compound, symmetry, system, theory, CBM effective mass [mₑ]
KLiTa2O6, R3, +3% uniaxial strain along [0001], PBE, 0.74